Simulation summary

We ran mBEEF on RbLi2F3 in Immm and found that its calculated lowest direct bandgap is 8.674 eV.
We ran DFT (LDA) on the Mg-La-Ni-Ga compound MgLaNi₂Ga₂ in #164 (remark: doubtful: it includes the strain energy of another functional's geometry) and found that its E_form is -0.4 eV atom⁻¹.